Simulation summary

- Ru [Fm-3m, no. 225], under a constant hydrostatic pressure of 8 GPa, in tension along [111], other stresses relaxed, stress and strain counted from the hydrostatic state: PBEsol true stress at 1% tensile strain 6.63 GPa, true stress at 2.5% tensile strain 15.9 GPa
- TaAl3 [I4/mmm, no. 139], D022 structure, under a constant hydrostatic pressure of 8 GPa, in tension along [001], other stresses relaxed, stress and strain counted from the hydrostatic state: r2SCAN true stress at 15% tensile strain 35.0 GPa